DFT results

K2 O7 Se2 (C2/c, monoclinic) was studied in DFT-r2SCAN, where its first-neighbor distance r(Se–O) equals 1.61 Å and its first-neighbor distance r(K–O) equals 2.73 Å. Within r2SCAN+rVV10, In2 Sb4 Sn1 Zn1 (I-42m, tetragonal) (600 K) is found to have a lattice thermal conductivity κ_L in the a direction of 4.7 W/m-K, a κ_L,b of 4.7 W/m-K and a c-axis phonon thermal conductivity k_ph of 4.5 W/m-K. Ba3SiO5 (P-43m) was studied in DFT-r2SCAN (remark: signs depend on the cell's orientation), where its piezoelectric constant d14 equals 19.5 pC/N. Ba1 Ca1 Fe1 N2 (C2/m, monoclinic) (600 K) was studied in DFT-r2SCAN, where its cutoff frequency for 50% of the phonon heat transport in 100 nm grains equals 56 cm-1 and its cutoff frequency for 90% of the phonon heat transport in 100 nm grains equals 128 cm-1. Within r2SCAN+U and HSE06, CaLaCrTiO6 (Pc) is found to have a highest electromechanical coupling k² in the thickness-shear mode of 0.3 %, a largest effective transverse piezoelectric coefficient of a clamped film of 0.42 C/m² and a largest energy harvesting figure of merit e_31,f²/ε of 0.74 GPa. Within r2SCAN+rVV10 and r2SCAN, Cu1 La1 S2 Sr1 Te1 (Cmcm, orthorhombic) is found to have an average LO phonon energy of 27 meV. ramsdellite MnO2 (Pnma) was studied in r2SCAN+U, where its mean phonon frequency ⟨ω⟩ for Mn atoms equals 342 cm-1 and its mean phonon frequency ⟨ω⟩ for O atoms equals 502 cm-1. Cu2Ti3O8 (C2/m) was studied in DFT-HSE06, where its ε_∞ equals 5.06, its index of refraction equals 2.25, its optical anisotropy Δn equals 0.274, its normal-incidence reflectance below the band gap equals 0.148 and its electronic polarizability equals 19.4 Å³ per formula unit. Within DFT-r2SCAN, PtGeS (Pca21) is found to have an ε_∞ of 15.8, an ε_ionic of 4.94, an index of refraction of 3.97, an optical anisotropy Δn of 0.078, a normal-incidence reflectance below the band gap of 0.358 and an electronic polarizability of 10.2 Å³ per formula unit. The XPS W 4f7/2 signal of Al12 W1 (Im-3, cubic) was studied in DFT-HSE06, where its XPS binding energy referenced to E_F equals 30.02 eV. Within r2SCAN+rVV10, Mn2Ga2S5 (P-3m1) is found to have a dν/dP of the highest-wavenumber mode of 5.0 cm-1/GPa, a Grüneisen parameter γ_i of the highest-wavenumber mode of 0.49, a lowest mode Grüneisen parameter γ_i, excluding modes below 50 cm-1 of -0.9 and a bulk modulus B of 44 GPa. Within DFT-r2SCAN, Cu1 Ga5 Se8 (P-42m, tetragonal) (600 K) is found to have a κ_L along a in a single 100 nm grain of 2.3 W/m-K, an intragrain lattice thermal conductivity along b for a grain size of 100 nm of 2.3 W/m-K and a lattice thermal conductivity along the c axis within a single 100 nm grain of 1.4 W/m-K.